Simulation summary

crystal; case; theory; remark; result
CO2 adsorbed on bare Ge(100), with buckled dimers (p(2×2)); coverage 0.78 per nm², intact; ωB97M-V//r2SCAN+rVV10; the same calculation in r2SCAN+rVV10 missed its lab check; Ead (negative values indicate attraction to the surface) -0.31 eV
chd adsorbed on Ru(0001) precovered with 2.9 tmm per nm²; 1.02 nm² cell, chd: 1,3-cyclohexadiene, tmm: trimethylenemethane; RPBE//rev-vdW-DF2; the same calculation in rev-vdW-DF2 missed its lab check on clean surfaces; adsorption energy, with more negative values meaning stronger binding 0.21 eV
HCHO on unpassivated, bare Mo(110); intact molecule, surface coverage 0.89 nm^-2; vdW-DF2; the same calculation in r2SCAN+rVV10 missed its lab check; Ead (negative values indicate attraction to the surface) -1.68 eV
HNEtMe adsorbed on amorphous HfO2 with 6.7 OH per nm²; coverage 0.84 per nm², intact; r2SCAN+rVV10; "not checked against measurements; one small patch, and a learned potential made the glass"; Ead (negative values indicate attraction to the surface) -1.39 eV
C2H5 on unpassivated, bare Cu(111); intact molecule, surface coverage 1.14 nm^-2; rev-vdW-DF2; the same calculation in r2SCAN+rVV10 missed its lab check; Ead (negative values indicate attraction to the surface) -1.33 eV
CO/Si(111):H, with each top-layer Si bonded to a single H; intact molecule, surface coverage 0.87 nm^-2; rev-vdW-DF2//r2SCAN+rVV10; not checked against measurements; Ead (negative values indicate attraction to the surface) -0.08 eV
(1,3-cyclohexadiene)(methylcyclopentadienyl)iridium adsorbed on α-cristobalite SiO2(101) with 4.9 single silanols per nm²; coverage 0.61 per nm², intact; rev-vdW-DF2//r2SCAN+rVV10; the same calculation in r2SCAN+rVV10 missed its lab check; Ead (negative values indicate attraction to the surface) -0.79 eV
atomic N adsorbed on fluorinated β-Ga2O3(010), with 2.9 terminal F and 8.7 bridging F per nm²; surface concentration 0.73E14 cm-2; r2SCAN+rVV10; "not checked against measurements; the surface is metastable, as it has a lower form; a bond of the surface opens"; "Ead (negative values indicate attraction to the surface) -1.18 eV; adsorption energy using one-half the total energy of free N2 as the zero 3.61 eV"